Calculated properties

amorphous-phase InGaZnO4, O atom (neighbours Ga at 1.85 Å (which has 4 O), Zn at 2.01 Å (4 O), Ga at 2.09 Å (5 O), Zn at 2.21 Å (5 O); 3.75 Å from the defect) at an O vacancy (charge 0; the missing O was bonded to 2 In and 1 Zn; nearest metals In at 1.8 Å, In at 1.8 Å, Zn at 2.9 Å, Zn at 3.4 Å and Ga at 3.6 Å); r2SCAN (remark: not checked against measurements; a learned potential made the glass; with the core hole its sign may differ); initial-state O 1s binding-energy shift (relative to its element's mean in the defect-free film) 0.07 eV; initial-state O 1s binding-energy shift (relative to the same atom without the defect) 0.62 eV
amorphous SiO2 bearing 4.1 silicon-bound CH3 groups per square nanometer, surface O atom (bonded to 2 Si, and to Al of the adsorbate; 1.5 Å below the adsorbate-free surface's top heavy atom) beside intact adsorbed AlMe2Cl, surface coverage 0.69 nm⁻²; HSE06 ΔSCF on r2SCAN+rVV10 geometries (remark: its lab check passed, but had no case like this; one small patch, and a learned potential made the glass); core-level O 1s binding energy (from the vacuum level of the adsorbate-free surface, calibrated to one measured line) 537.98 eV; core-level O 1s binding-energy shift (relative to the substrate's own line) 0.71 eV